DFT results

β-Si₃N₄(0001) covered with NH₂ (6.0 nm⁻²) and NH (6.0 nm⁻²), one impact of a neutral 25 eV Ar atom, incident along the normal, on a line that passes 1.55 Å from H 0.1 Å above the top and 0.40 Å from H 0.8 Å below the top, slab at 0 K, depths below the host's highest atom, negative above it by r2SCAN molecular dynamics (remark: one trajectory, not a mean) → potential energy change at 1.2 fs -0.03 eV, potential energy change at 7.1 fs 0.08 eV, potential energy change at 13 fs 0.71 eV, potential energy change at 19 fs 2.99 eV, potential energy change at 26 fs 8.80 eV, potential energy change at 28.7 fs 10.68 eV
adsorbate-free amorphous Al₂O₃, recoil ejection of O from the surface, 1.11 nm² slab at 0 K, outermost O with 2 bonds to substrate Al, launched at 11.21 eV along the outward normal, single run by r2SCAN molecular dynamics (remark: a learned potential made the glass) → potential energy change at 56.4 fs 8.94 eV, potential energy change at 71.29 fs 9.12 eV, potential energy change at 89.53 fs 9.36 eV
free-standing SLG, one impact of a neutral 25 eV Ar atom, normal impact on a slab at 0 K, aimed 0.1 Å off center in the widest gap between top atoms, with top C atoms 1.32 and 1.36 Å off the incident axis, signed depth from the topmost host atom, negative outward by r2SCAN molecular dynamics (remark: one trajectory, not a mean) → potential energy change at 1.2 fs -0.02 eV, potential energy change at 7.1 fs 0.45 eV, potential energy change at 13.2 fs 3.67 eV, potential energy change at 20.4 fs 13.05 eV, potential energy change at 22.3 fs 14.74 eV, potential energy change at 48 fs 12.24 eV
surface obtained by adding 10.2 Cl atoms per nm² to pristine Si(100) with tilted dimers in p(2×2) order, one impact of a neutral 35 eV Ar atom, normal incidence, aim point 0.1 Å from the highest-lying Si, line–atom distances 1.85 Å (Cl, 1.0 Å above top) and 0.10 Å (Si, at top), 0 K slab, depth = distance below the highest host atom, negative when above by r2SCAN molecular dynamics (remark: one trajectory, not a mean) → potential energy change at 1 fs -0.02 eV, potential energy change at 6 fs 0.10 eV, potential energy change at 11 fs 1.02 eV, potential energy change at 16.2 fs 4.85 eV, potential energy change at 22 fs 14.22 eV, potential energy change at 26.4 fs 20.65 eV
bare monoclinic ZrO2(-111), recoil ejection of O from the surface, kick 50° from the outward normal at a random open azimuth to the O atom, which has 2 O-Zr bonds to the surface and is outermost, 1.33 nm² cell at 0 K, one trajectory after a recoil of 16.78 eV by r2SCAN molecular dynamics → potential energy change at 5.82 fs 1.92 eV, potential energy change at 12.09 fs 3.89 eV, potential energy change at 18.98 fs 5.85 eV, potential energy change at 28.28 fs 7.57 eV, potential energy change at 40.44 fs 8.70 eV, potential energy change at 54.45 fs 9.71 eV
bare W(110), one impact of a neutral 25 eV H atom, incident along the normal, on a line that passes 0.87 Å from W at the top and 0.84 Å from W 2.1 Å below the top, slab at 0 K, depths below the host's highest atom, negative above it by r2SCAN molecular dynamics (remark: one trajectory, not a mean; leaves out the loss to the electrons, which may be larger) → potential energy change at 55.2 fs 0.32 eV
clean MgO(100) surface, one impact of a neutral 5 eV H atom, incident along the normal, aimed at a point 0.1 Å from the highest Mg atom, on a line that passes 0.10 Å from Mg at the top and 0.09 Å from O 2.1 Å below the top, slab at 0 K, depths below the host's highest atom, negative above it by r2SCAN molecular dynamics (remark: one trajectory, not a mean) → potential energy change at 12.7 fs -0.06 eV, potential energy change at 14.8 fs 0.01 eV, potential energy change at 17 fs 0.15 eV, potential energy change at 58.4 fs 0.22 eV
molybdenum (110) with 0.5 monolayer of adsorbed oxygen in threefold hollow sites, forming a (2×1) superstructure, one impact of a neutral 35 eV Ar atom, θi = 0°, aimed at a spot 0.1 Å from the highest-lying Mo atom, trajectory line 1.77 Å from O lying 1.1 Å above the top and 1.78 Å from O lying 1.1 Å above the top, T = 0 K, depth counted down from the host's highest atom, negative above it by r2SCAN molecular dynamics (remark: one trajectory, not a mean) → potential energy change at 1 fs -0.03 eV, potential energy change at 6 fs 0.03 eV, potential energy change at 11 fs 0.65 eV, potential energy change at 16 fs 3.25 eV, potential energy change at 22.4 fs 17.58 eV, potential energy change at 24.7 fs 24.15 eV
OH-covered amorphous HfO₂ (6.7 nm⁻²) whose OH was then replaced by F at 3.3 nm⁻², recoil ejection of F from the surface, F atom 1.93 Å below the topmost atom, with 2 F-Hf bonds to the surface, 9.932 eV recoil along the outward surface normal, 1.19 nm² cell, 0 K, single trajectory by r2SCAN molecular dynamics (remark: the fragment may still share charge with the slab where its flight was stopped; a learned potential made the glass) → potential energy change at 5.42 fs 0.60 eV, potential energy change at 11.14 fs 2.06 eV, potential energy change at 16.38 fs 3.47 eV, potential energy change at 23.51 fs 4.80 eV, potential energy change at 31.67 fs 5.64 eV, potential energy change at 39.13 fs 6.19 eV
amorphous SiO₂ with Si-CH₃ at a density of 4.1 nm⁻², one impact of a neutral 50 eV Ar atom, incident along the normal, on a line that passes 0.98 Å from H 1.2 Å above the top and 1.54 Å from H 1.4 Å above the top, slab temperature 0 K, depth below the host's uppermost atom (above it counts as negative) by r2SCAN molecular dynamics (remark: the total energy wasn't well conserved; one trajectory, not a mean; a learned potential made the glass) → potential energy change at 310.5 fs 15.21 eV
initially bare TiN(111), ending in Ti, then modified (N replaced by 3 Cl: 3.2 per nm²), recoil ejection of Cl from the surface, kick along the outward normal to the Cl atom, which has 3 Cl-Ti bonds to the surface and is outermost, 0.93 nm² cell at 0 K, one trajectory after a recoil of 5.047 eV by r2SCAN molecular dynamics → potential energy change at 10.07 fs 0.68 eV, potential energy change at 21.82 fs 1.69 eV, potential energy change at 35.43 fs 2.50 eV, potential energy change at 48.54 fs 3.05 eV, potential energy change at 65.38 fs 3.49 eV, potential energy change at 85.03 fs 3.73 eV
bare Cu(110), one impact of a neutral 25 eV Ar atom, incident along the normal, on a line that passes 1.25 Å from Cu at the top and 1.01 Å from Cu 1.1 Å below the top, slab at 0 K, depths below the host's highest atom, negative above it by r2SCAN molecular dynamics (remark: one trajectory, not a mean) → potential energy change at 1.2 fs -0.03 eV, potential energy change at 7.1 fs -0.03 eV, potential energy change at 13 fs 0.09 eV, potential energy change at 19 fs 0.80 eV, potential energy change at 25.1 fs 4.39 eV, potential energy change at 32.3 fs 9.10 eV